DFT results

When BaRuIrB2 [C2/c] is calculated with r2SCAN, the formation enthalpy is -0.44 eV atom⁻¹. When the (010) surface of Cs8HfMo6O24 [C2/m] is calculated with r2SCAN, the surface energy σ is 0.23 J/m2. When HfFeSb [F-43m] is calculated with r2SCAN, the modulus of rigidity is 75 GPa and the modulus of elasticity is 187 GPa. When BaPd2Cd2 [I4/mmm] is calculated with r2SCAN, the net magnetization is 0.00 μ_B/atom. We ran r2SCAN+rVV10, averaged at 300 K on TlGaF6 [R-3] and found that its mean hole effective mass m_h* is 4.07 m_e. We ran r2SCAN on an AgPdF4(100) slab [C2/m] and found that its ionization potential (IP) is 6.93 eV. We ran HSE06 on stannite CuZn2GaS4 and found that its formation enthalpy is -0.85 eV atom⁻¹. When Fe6GeAs [P-6m2] is calculated with r2SCAN, the largest atomic magnetic moment is 2.73 μB, the μ_0M_s is 1.85 T, the magnitude of the spin polarisation P at the Fermi energy is 32 % and the lowest energy among non-FM spin configurations, referenced to FM is 64 meV per magnetic atom. When a Zr6Ru6OsAl(3-2-12) slab [R-3] is calculated with r2SCAN, the vacuum work function is 4.24 eV. We ran r2SCAN on Zr3Co4Ge4 [Immm] and found that its largest atomic magnetic moment is 1.19 μB, its μ_0M_s is 0.00 T, its magnitude of the spin polarisation P at the Fermi energy is 0.00 % and its lowest energy among non-FM spin configurations, referenced to FM is -25 meV per magnetic atom. When a ZrSi2(021) slab [Cmcm] is calculated with r2SCAN, the vacuum work function is 4.82 eV. Experiment gives ZrSi2 (Cmcm) a work function of 3.95 eV. When Hf2TiO6 [P21/c] is calculated with r2SCAN0, the calculated bandgap energy is 6.06 eV. We ran PBEsol on Ti2AuC [P63/mmc] and found that its modulus of rigidity is 65 GPa and its modulus of elasticity is 174 GPa. We ran r2SCAN on Ta9W12SnBi [P4mm] and found that its calculated bandgap energy is 0.00 eV. We ran HSE06 on SrCuMgGaSe4 [I-4] and found that its calculated bandgap energy is 1.88 eV. When a Co4Ge3As(011) slab [Pm] is calculated with PET-MAD, the machine learning force field (MLFF) energy of nondissociative H2 adsorption at MLFF-relaxed geometries is -0.26 eV. We ran r2SCAN on the (0001) surface of Ti9Be4C9 [R-3m] and found that its surface energy σ is 2.56 J/m2. When a W4Pd2C3(0001) slab [P63/mmc] is calculated with r2SCAN, the surface energy σ is 1.58 J/m2. When Li5Ta6Se12 [Pnnm] is calculated with r2SCAN, the compression modulus is 69 GPa. We ran r2SCAN on Pt5Si4 [P21/m] and found that its formation enthalpy is -0.70 eV atom⁻¹. We ran r2SCAN on a Ni2Cu2Zn3Sn(100) slab [P-4m2] (remark: on the NiCuZn2 side of (100), nearest to Ni) and found that its energy barrier for dissociating gaseous H2 on the surface (r²SCAN) is 0.08 eV. When NaNb3O8 [Pmmn] is calculated with HSE06, the formation enthalpy is -2.69 eV atom⁻¹. When CaThB4C4 [P4/mnc] is calculated with r2SCAN, the formation enthalpy is -0.45 eV atom⁻¹. When ScZrPd2 [Fm-3m] is calculated with r2SCAN, the net magnetization is 0.00 μ_B/atom.